Simulation summary

| crystal | symmetry | theory | remark | energy of mixing from Sc2SnO2 and Sc2SiO2 in the I4/mmm structure [meV/atom] |
|---|---|---|---|---|
| orthorhombic O4 Sc4 Si1 Sn1 | Cmmm | HSE06 | doubtful: the cell and its end members may not have kept one structure | 4.026 |